When a chlorine substitutional on tellurium (Cl(Te)) (6-fold site) in GeAs2Te4 (R-3m) (1/16 substitution) is calculated with r²SCAN (remark: doubtful: it includes the strain energy of another functional's geometry), the substitution energy E_sub is -0.37 eV.

We ran MACE-MPA-0 (machine-learned potential) on an iodine substitutional on selenium (I(Se)) in 2H-niobium diselenide (1/16 substitution) (remark: doubtful: it includes the strain energy of another functional's geometry) and found that its substitution energy E_sub is 0.38 eV.

We ran r²SCAN on a tin substitutional on niobium (Sn(Nb)) (site 2 of 5) in TiNb5Al2C4 (P3m1) (1/20 substitution) and found that its substitution energy E_sub is 4.19 eV.

We ran HSE06 on a mercury substitutional on aluminum (Hg(Al)) (11-fold site) in δ-Al3Ni2 (1/18 substitution) and found that its substitution energy E_sub is 1.69 eV.

We ran optB86b-vdW on a bismuth substitutional on tungsten (Bi(W)) (next to 1 S and 5 Se) in TaW3S3Se5 (P1) (1/6 substitution) (remark: doubtful: it includes the strain energy of another functional's geometry) and found that its substitution energy E_sub is 4.84 eV.

We ran PBEsol on As substituting for Se in MgSe (P42/mnm) (1 in 16) and found that its substitution energy E_sub is 2.88 eV.

When a lead substitutional on aluminum (Pb(Al)) in Zr2ZnAl (I4/mmm) (1/8 substitution) is calculated with PET-OMat-S (machine-learned potential), the substitution energy E_sub is 0.74 eV.

We ran PET-OMat-S (machine-learned potential) on a sulfur substitutional on bismuth (S(Bi)) (8-fold site) in RuBi2O6 (C2/m) (1/8 substitution) and found that its substitution energy E_sub is 0.88 eV.

When a cobalt substitutional on gold (Co(Au)) in NbAu2 (P6/mmm) (1/18 substitution) is calculated with SevenNet-l3i5 (machine-learned potential), the substitution energy E_sub is -0.01 eV.

When a tantalum substitutional on scandium (Ta(Sc)) (14-fold site) in Sc3VRu4 (P4/mmm) (1/12 substitution) is calculated with rev-vdW-DF2 (remark: doubtful: it includes the strain energy of another functional's geometry), the substitution energy E_sub is -0.34 eV.

We ran r²SCAN on a hafnium substitutional on scandium (Hf(Sc)) in ScCu3Ga2 (P63/mmc) (1/6 substitution) and found that its substitution energy E_sub is 0.36 eV.

When Si substituting for O (5-fold site) in Cd2SnO4 (Pbam) (1 in 16) is calculated with LDA (remark: doubtful: it includes the strain energy of another functional's geometry), the substitution energy E_sub is 6.91 eV.

When a barium substitutional on cesium (Ba(Cs)) in CsAuH3 (I4/mmm) (1/6 substitution) is calculated with PET-OMat-S (machine-learned potential), the substitution energy E_sub is -0.61 eV.

When an oxygen substitutional on fluorine (O(F)) in Rb2PbZnF6 (Fm-3m) (1/24 substitution) is calculated with SevenNet-0+D3(BJ) (machine-learned potential), the substitution energy E_sub is 2.74 eV.

When a boron substitutional on carbon (B(C)) in KCN6O2 (P-1) (1/4 substitution) is calculated with HSE06, the substitution energy E_sub is 0.28 eV.

When a magnesium substitutional on bismuth (Mg(Bi)) in Ti6ZnBi (Pm-3) (1/4 substitution) is calculated with PET-OMAD-S (machine-learned potential), the substitution energy E_sub is 1.55 eV.